Calculated properties

free-standing monolayer 2H-MoTe2 with V replacing Mo beside a missing Te atom was studied in HSE06 (remark: a charge is only barely stable; such values missed their lab check), where its E(0/+) - E_VBM equals 0.03 eV, its E_CBM - E(0/+) equals 1.54 eV and its ε(+1/0) − E_vac equals -5.19 eV.
Within r²SCAN, an extra F atom in amorphous TiN (in one cell, at the highest saddle of the easiest endless path, with nearby atoms Ti 2.03, Ti 2.03, Ti 2.09, N 2.23 Å away) (remark: a learned potential made the glass) is found to have a Bader charge on F of -0.79 e, an estimated fluorine partial volume v_F of 11.3 Å^3 and a displacement of the most displaced host atom (N) of 0.76 angstrom.
A Zn atom (bonded to 5 O; to 4 O without the defect; 2.71 Å from the defect) at interstitial H (charge +1; as a hydroxyl; nearest metals Zn at 2.2 Å, Zn at 2.4 Å, Zn at 2.7 Å, In at 2.7 Å and In at 2.9 Å) in amorphous form of InGaZnO4 was studied in r²SCAN (remark: such values missed their lab check; a learned potential made the glass), where its ⁶⁷Zn C_Q equals -13.1 MHz and its η (EFG) equals 0.74.
Within ωB97X-D3(BJ), gaseous RuO2F2⁺ (doublet, cation of: difluorodioxoruthenium) is found to have a stockholder (Hirshfeld) charge on Ru of 1.26 e, a charge on each oxygen atom by Hirshfeld partitioning of -0.04 e, a charge on each fluorine atom by Hirshfeld partitioning of -0.09 e, a Hirshfeld spin population on the Ru atom of 0.59, a Hirshfeld spin density on each oxygen atom of 0.10 and a Hirshfeld spin density on each fluorine atom of 0.11.